Calculated properties

Within r²SCAN+rVV10//rev-vdW-DF2, solid Co(C7H9N)2(hfac)2 (C7H9N has SMILES CCc1ccncc1) (molecular crystal, P21/c, Z = 2 (primitive cell), ordered model of the disordered structure) (remark: the same calculation in rev-vdW-DF2 missed its lab check on differences between like compounds) is found to have an energy of sublimation in the static-lattice approximation of 189.1 kJ/mol and a sublimation enthalpy at 298 K, estimated as the static lattice energy magnitude minus 2RT of 184.2 kJ/mol.
Within r²SCAN+rVV10, polar orthorhombic HfO₂ (No. 29) with Y on 6.25% of cation sites, filling adjacent cation planes perpendicular to the b axis one after another, and compensating vacancies on 1.56% of O sites (mechanically free, Hf₃₀Y₂O₆₃ cell, monodomain, long axis as 1, polarization as 3, sign of P taken from the fluorite reference) (remark: not checked against measurements) is found to have a stiffness tensor element c44 of 93 GPa, a stiffness tensor element c55 of 87 GPa and a stiffness tensor element c66 of 127 GPa.
An O atom (of a hydroxyl; neighbours Ga at 1.83 Å (which has 4 O), Ga at 1.94 Å (4 O); H at 1.006 Å; 1.01 Å from the defect) at interstitial H (charge +1; as a hydroxyl; nearest metals Ga at 2.3 Å, Ga at 2.4 Å, Ga at 2.4 Å, Ga at 2.5 Å and Ga at 2.9 Å) in amorphous Ga₂O₃ was studied in r²SCAN ΔSCF (remark: a learned potential made the glass; without the cell's charged background, about 0.2 eV higher per unit of positive charge), where its O 1s core-level binding energy shift relative to the O average in the defect-free film equals 1.14 eV.
Within ωB97M-V/C-PCM//B3LYP-D4, aqueous etching of the Ge-Ge bond of a corner Ge(OH)-Ge on a ten-atom germanium cage capped with H (a cluster model of a (111) germanium face) by HF₂⁻ (3 additional explicit H₂O, etchant at 1 mol L⁻¹, associative reaction path) (remark: this method missed its lab check; no saddle was found, so a constrained structure stands in for it) is found to have a ΔG(TS2) vs. separated reactants (Ge-Ge breaks, H transfer, 25 °C) of 107.1 kJ/mol.
Within r²SCAN, a free-standing 0.46 nm diameter [110] nanowire of PtAl2 in Fm-3m (4 atoms per repeat, as Al3Pt, 300 K, current along the wire) (remark: not checked against measurements; another spin state competes) is found to have a ballistic Landauer conductance of 3.98 G₀, a ballistic conductance per unit area of 1.88 ×10¹⁵ S/m², an area-normalized ballistic conductance relative to bulk of 2.11 and a (σ/τ)/(σ/τ)_bulk at equal constant τ of 1.58.
The reaction YCl3(THF)* + THF(g) → YCl3(THF)2* at a top Y atom (originally bonded to 5 O) on adsorbate-free Y₂O₃(111) (bixbyite) (surface area of 1.94 nm² per cell) was studied in HSE06-D3(BJ)//r²SCAN+rVV10 (remark: not checked against measurements; a state may be metastable), where its energy change on ligand uptake equals -0.57 eV.
Interstitial Cl diffusion in Hf in P6₃/mmc (at the highest saddle for in-plane diffusion in (001), Cl coordinated by 6 Hf, host Hf displaced off lattice sites) was studied in r²SCAN, where its net Bader charge of chlorine equals -1.24 e and its Bader atomic volume of chlorine equals 17.8 Å^3.
Within HSE06, Rh on Mg's site in MgZn3Se4 in P-43m (an ordered alloy) is found to have a nearest-neighbour Rh–Se distance, charge state +2 of 2.37 Å, a Δr(Rh) from the lattice site, q = +2 of 0.11 Å, a nearest-neighbour Rh–Se distance, charge state +1 of 2.43 Å, a Δr(Rh) from the lattice site, q = +1 of 0.01 Å, a nearest-neighbour Rh–Se distance, charge state 0 of 2.50 Å and a Δr(Rh) from the lattice site, q = 0 of 0.00 Å.